Calculated properties

Calculations on MgCd4Se5 [#160] (+2.4% (0001) biaxial strain) with r2SCAN+D3(BJ)-ATM yield an elastic strain energy of 8.587 meV per atom and a ⟨σ_∥⟩ (tension positive) of 2.020 GPa.